an intermediate species in the vapor-phase ligand exchange of TiBr4 with AlH3 producing TiHBr3 and AlH2Br (singlet, with both the reactant and the product bonds) was studied in PW6B95-D3(BJ)//ωB97X-D3(BJ) (remark: not checked against measurements), where its H − H(separated reactants) at 298 K equals -82.0 kJ mol⁻¹.
Within PW6B95-D3(BJ)//ωB97X-D3(BJ), the reactant adduct of the vapor-phase abstraction step SiH3N(CH3)2 + Cl → SiH2N(CH3)2 + HCl (spin doublet) (remark: not checked against measurements) is found to have a H − H(separated reactants) at 298 K of -93.5 kJ mol⁻¹.
Within PBE0-D3(BJ)//ωB97X-D3(BJ), an intermediate of the gas-phase oxidative addition Ru(CH2CHCHCH2)(CO)2 + SiH2Cl2 → RuH(CH2CHCHCH2)(SiHCl2)(CO)2 (singlet, with both the old and the new bonds) (remark: not checked against measurements) is found to have a H − H(separated reactants) at 298 K of -136.4 kJ mol⁻¹.
the reactant complex of the gas-phase abstraction Ru(dmpd)2 + OH → Ru(CH3C(CH2)CHC(CH2)CH2)(dmpd) + H2O (doublet; dmpd: 2,4-dimethylpentadienyl) was studied in PW6B95-D3(BJ)//ωB97X-D3(BJ) (remark: not checked against measurements), where its H − H(separated reactants) at 298 K equals -102.8 kJ mol⁻¹.
the reactant complex of the gas-phase oxidative addition Ir(C2H4)Cp + HCl → IrH(C2H4)CpCl (multiplicity = 1) was studied in PBE0-D3(BJ)//ωB97X-D3(BJ) (remark: not checked against measurements), where its H − H(separated reactants) at 298 K equals -50.3 kJ mol⁻¹.
Within PBE0-D3(BJ)//ωB97X-D3(BJ), the reactant complex of the gas-phase oxidative addition Ru(chd)(CO)2 + H2O → RuH(chd)(OH)(CO)2 (singlet; chd: 1,3-cyclohexadiene) (remark: not checked against measurements) is found to have a H − H(separated reactants) at 298 K of -48.1 kJ mol⁻¹.
Within ωB97M-V//ωB97X-D3(BJ), the complex formed between TiBr4 and SiH3 prior to the gas-phase abstraction yielding TiBr3 and SiH3Br (spin doublet) (remark: not checked against measurements) is found to have a H − H(separated reactants) at 298 K of -3.3 kJ mol⁻¹.
an intermediate species in the vapor-phase ligand exchange of HfI4 with AlH3 producing HfHI3 and AlH2I (singlet, with both the reactant and the product bonds) was studied in PW6B95-D3(BJ)//ωB97X-D3(BJ) (remark: not checked against measurements), where its H − H(separated reactants) at 298 K equals -124.5 kJ mol⁻¹.
the reactant complex of the gas-phase oxidative addition Mo(CO)5 + Si2H6 → Mo(SiH3)2(CO)5 (singlet) was studied in PBE0-D3(BJ)//ωB97X-D3(BJ) (remark: not checked against measurements), where its H − H(separated reactants) at 298 K equals -86.1 kJ mol⁻¹.
the reactant-complex minimum on the gas-phase potential energy surface for the oxidative addition CuI + SiH2Cl2 → Cu(SiH2Cl)ClI (multiplicity = 1) was studied in PBE0-D3(BJ)//ωB97X-D3(BJ) (remark: not checked against measurements), where its H − H(separated reactants) at 298 K equals -78.0 kJ mol⁻¹.
the reactant adduct of the vapor-phase abstraction step YCl3 + H → YCl2 + HCl (spin doublet) was studied in r²SCAN-D4//ωB97X-D3(BJ) (remark: not checked against measurements), where its H − H(separated reactants) at 298 K equals -32.1 kJ mol⁻¹.
Within PW6B95-D3(BJ)//ωB97X-D3(BJ), the product complex of the gas-phase silylation MoH2Cp2 + SiH4 → MoH2(SiH3)Cp + CpH (multiplicity = 1) (remark: not checked against measurements) is found to have a H − H(separated reactants) at 298 K of 3.2 kJ mol⁻¹.
the product complex for the gas-phase ligand-exchange reaction PtCl2(CO)2 + AlH(CH3)2 → PtHCl(CO)2 + Al(CH3)2Cl (multiplicity = 1) was studied in PW6B95-D3(BJ)//ωB97X-D3(BJ) (remark: not checked against measurements), where its H − H(separated reactants) at 298 K equals -221.1 kJ mol⁻¹.
Within PBE0-D3(BJ)//ωB97X-D3(BJ), the prereaction complex for the insertion RhCl3(g) + SiCl2(g) → Rh(SiCl3)Cl2(g) (multiplicity = 1) (remark: not checked against measurements; a ground state's spin is unsure) is found to have a H − H(separated reactants) at 298 K of -133.7 kJ mol⁻¹.
an intermediate species in the vapor-phase ligand exchange of TiBr4 with Al(C2H5)3 producing Ti(C2H5)Br3 and Al(C2H5)2Br (singlet, with both the reactant and the product bonds) was studied in PW6B95-D3(BJ)//ωB97X-D3(BJ) (remark: not checked against measurements), where its H − H(separated reactants) at 298 K equals -65.4 kJ mol⁻¹.
the reactant complex of the gas-phase ligand exchange AlH(CH3)2 + Al(C2H5)3 → AlH(C2H5)(CH3) + Al(C2H5)2(CH3) (singlet) was studied in PW6B95-D3(BJ)//ωB97X-D3(BJ) (remark: not checked against measurements), where its H − H(separated reactants) at 298 K equals -125.2 kJ mol⁻¹.